Formula  System  Functional  Remark  Result
aqueous-phase Si-O bond-breaking reaction between the H$_{2}$F$_{3}$⁻ anion and Si(OH)$_{3}$-OH  3 extra explicit H2O, [etchant] = 1 M, associative alternative to the lowest pathway found  r2SCAN-D4/SMD//B3LYP-D4  this method missed its lab check  free energy of activation ΔG$_{act}$ (25 °C, max. rise from reactants or any prior minimum) 40.3 kJ/mol
a free-standing (110) film of 8 cation layers cut from monoclinic (P21/c) Hf0.5Zr0.5O2  Hf and Zr in alternate planes, with 3 H2O taken up on each face per 38 Å² cell  r2SCAN+rVV10  not checked against measurements; sensitive to the arrangement of H  Δd_1,2/d$_{bulk}$ (cation layers counted from the higher-vacuum-level face) 3.6 %; Δd_2,3/d$_{bulk}$ (cation layers counted from the higher-vacuum-level face) -2.0 %; Δd_3,4/d$_{bulk}$ (cation layers counted from the higher-vacuum-level face) 2.0 %; Δd_4,5/d$_{bulk}$ (cation layers counted from the higher-vacuum-level face) -1.0 %; Δd_5,6/d$_{bulk}$ (cation layers counted from the higher-vacuum-level face) 2.1 %; Δd_6,7/d$_{bulk}$ (cation layers counted from the higher-vacuum-level face) -2.0 %
TS2 for H$_{2}$SO$_{4}$-assisted Si–N hydrolysis of Si(NHSiH$_{3}$)$_{2}$F-NHSiH$_{3}$ (Si3N4 cluster model) in water  3 further explicit waters, etchant at 1 mol/L, its parts already together, associative path; at this point: H transfer  B3LYP-D4/C-PCM  -  Si–N(leaving group) distance 1.854 Å; magnitude of the unstable-mode frequency 930 cm⁻¹
amorphous SiO$_{2}$ film surface with an areal OH density of 4.1/nm²  reaction [C2H3O2]* + Ru(EtCp)(NC4H4) → EtCp* + [C2H3O2]Ru(NC4H4) (Ru(EtCp)(NC4H4) = (ethylcyclopentadienyl)(pyrrolyl)ruthenium) at a full inhibitor layer of acetic acid (bound by AcOH + OH* → C2H3O2* + H2O; 3.4 per nm²), surface cell area 1.45 nm²  ωB97M-V//r2SCAN+rVV10  not checked against measurements; one patch of a glass that a learned potential made; the by-product is still bonded; the slab has a lower form  energy of the intermediate complex still containing the by-product with respect to the isolated reactants 1.50 eV
amorphous InGaZnO$_{4}$ quenched at 3 K/ps  O atom (bonded to 2 In and 1 Zn; to 2 In, 1 Ga and 1 Zn without the defect; 2.95 Å from the defect) at an O vacancy holding one H (charge -1; as H on metal; the missing O was bonded to 2 In, 1 Ga and 1 Zn; nearest metals In at 1.3 Å, In at 2.1 Å, Ga at 2.3 Å, Zn at 2.7 Å and Ga at 3.4 Å)  r²SCAN  such values missed their lab check; a learned potential made the glass; metals trap two of the electrons, and in HSE06 such forms are almost never as stable as charge +1  ¹⁷O NMR quadrupolar coupling parameter C_Q -2.90 MHz; EFG asymmetry parameter η 0.67
amorphous In-Ga-O with In:Ga = 1:1  O atom (bonded to 2 In and 1 Ga; 3.56 Å from the defect) at interstitial H (charge -1; as a hydroxyl; nearest metals In at 2.6 Å, In at 2.7 Å, Ga at 2.8 Å, In at 2.8 Å and In at 3.0 Å)  r²SCAN  not checked against measurements; a learned potential made the glass; the structure isn't a minimum in HSE06; metals trap two of the electrons, and in HSE06 such forms are almost never as stable as charge +1; includes a lasting rearrangement of the glass; without the cell's charged background, about 0.2 eV higher per unit of positive charge; with the core hole its sign may differ  initial-state O 1s core-level shift (CLS) from the mean O binding energy in the defect-free film -0.56 eV; initial-state O 1s core-level shift (CLS) from the same atom's binding energy in the pristine structure 0.07 eV
gaseous ZnCp⁻  singlet, anion of: (cyclopentadienyl)zinc  ωB97X-D3(BJ)  -  centre-to-ligand Zn–C distance 2.767 Å
Mo(110) (clean surface)  reaction CF3C2H4SH → C3H4F3S* + H* (by S-H scission), 1.12 nm² surface unit cell, gas-phase pressure of 10 Pa  transition-state theory on r2SCAN+rVV10  this method missed its lab check on sticking probabilities  common logarithm of the net per-site reaction rate in s⁻¹ at 150 °C, competition from other reactions ignored 4.4; common logarithm of the net per-site reaction rate in s⁻¹ at 250 °C, competition from other reactions ignored 4.3; common logarithm of the net per-site reaction rate in s⁻¹ at 350 °C, competition from other reactions ignored 4.3; common logarithm of the net per-site reaction rate in s⁻¹ at 450 °C, competition from other reactions ignored 4.2